| formula | space group | case | theory | remark | energy of formation [eV] | measured |
|---|---|---|---|---|---|---|
| cubic Hf3N4 | I-43d | neutral N vacancy, 28-atom cell, N-rich | r²SCAN | - | 3.94 | - |
| SnBiSbS4 | - | Bi(Sb)^{0} center in a sheet, relative to the pure elements, supercell of 28 atoms | PBE+D3(BJ) | doubtful: it includes the strain energy of another functional's geometry | -0.37 | - |
| PbSiGe2 | P3m1 | Vac(Pb)^{0} center (next to 3 Ge and 1 Si), relative to the pure elements, supercell of 32 atoms | PBEsol | doubtful | 0.60 | - |
| ordered Mg0.5Zn0.5O | R-3m | Mg(Zn)^{0} center, -1.5% biaxial strain in the (0001) plane (cubic {111}), 28-atom supercell, referenced to the pure elements | PET-OMat-S (machine-learned potential) | - | -2.91 | - |
| A15 Cr3Ge | - | Vac(Ge)^{0} center, Cr-rich case, periodic cell with 32 atoms | optB88-vdW | - | 2.34 | - |
| CaCu5 | P6/mmm | neutral Cu vacancy (8-fold site), 36-atom cell, Ca-rich | PET-OMAD-S (machine-learned potential) | - | 1.05 | - |
| CdZn2S3 | P3m1 | Vac(Zn)^{0} center (site 2 of 4), relative to the pure elements, supercell of 36 atoms | PBEsol | doubtful: it includes the strain energy of another functional's geometry | 4.27 | - |
| ordered MoS1.25Te0.75 | P3m1 | Vac(S)^{0} center (site 4 of 5), relative to the pure elements, supercell of 36 atoms | r2SCAN+D3(BJ) | - | 3.69 | - |
| MoSiC2 | P63mc | neutral C interstitial, 32-atom cell, from the pure elements | PET-OMat-S (machine-learned potential) | - | 1.95 | - |
| bcc Fe | Im-3m | neutral H interstitial, 32-atom cell, from the pure elements | r2SCAN+rVV10 | doubtful: it includes the strain energy of another functional's geometry | 0.24 | - |
| ordered In0.5Ga0.5 | Pm-3m | Vac(In)^{0} center, Ga-rich case, periodic cell with 32 atoms | PET-OMAD-S (machine-learned potential) | - | 0.48 | - |
| BeZnO2 | I-42d | neutral O vacancy, 32-atom cell, from the pure elements | MACE-MPA-0 (machine-learned potential) | - | 5.37 | - |
| InGa2P3 | P63mc | Vac(P)^{0} center (next to 1 Ga and 3 In), relative to the pure elements, supercell of 36 atoms | MACE-MPA-0+D3(BJ) (machine-learned potential) | - | 1.30 | - |
| ordered Cd0.4Zn0.6S | Cm | Vac(Zn)^{0} center (site 1 of 3), relative to the pure elements, supercell of 30 atoms | PBE | - | 4.06 | - |
| silicon | - | Vac(Si)^{0} center, relative to the pure elements, supercell of 32 atoms | SCAN | doubtful: it includes the strain energy of another functional's geometry | 4.26 | Si (Fd-3m): vacancy formation energy 4 eV (high-purity bulk, annealed in hydrogen) |
| ordered Cd0.75Zn0.25Te | P-43m | Vac(Te)^{0} center, relative to the pure elements, supercell of 32 atoms | PET-OMAD-S (machine-learned potential) | - | 2.38 | - |
| CaSeO4 | I41/a | neutral Ca vacancy, 24-atom cell, from the pure elements | PET-OMat-S+D3(BJ) (machine-learned potential) | - | 11.19 | - |
| ordered Hf0.75Zr0.25O2 | Pmm2 | Vac(O)^{0} center (site 5 of 6), relative to the pure elements, supercell of 24 atoms | WC | doubtful: it includes the strain energy of another functional's geometry | 6.48 | - |
| ordered Sc2S1.5Se1.5 | - | Vac(S)^{0} center (3-fold site) in a sheet, relative to the pure elements, supercell of 20 atoms | r²SCAN | doubtful: it includes the strain energy of another functional's geometry | 4.25 | - |
| 2H-MoS2 | P63/mmc | neutral S vacancy, under +0.75% of biaxial strain in the (0001) plane, 24-atom cell, Mo-rich | PBE+D3(BJ) | - | 1.89 | - |
| ordered LiCl0.5Br0.5 | P4/mmm | Li(i)^{0} center, relative to the pure elements, supercell of 32 atoms | PBE | - | 2.06 | - |
| Sc2Au2SnGe | P-4m2 | Vac(Sc)^{0} center (site 1 of 2), relative to the pure elements, supercell of 24 atoms | PBEsol | doubtful | 3.42 | - |
| ordered Ge0.5Si2.5N4 | Pm | Vac(N)^{0} center (site 8 of 8), relative to the pure elements, supercell of 28 atoms | LDA | - | 5.90 | - |
| Ge3Si3N8 | R-3m | neutral N vacancy (next to 3 Ge and 1 Si), 28-atom cell, from the pure elements | PBEsol | - | 3.62 | - |